First-principles data

r²SCAN predicts that NaKSe in F-43m (remark: doubtful: it includes the strain energy of another functional's geometry) has a formation energy referenced to the Fm-3m phases of Na2Se and K2Se of 62.54 meV/atom.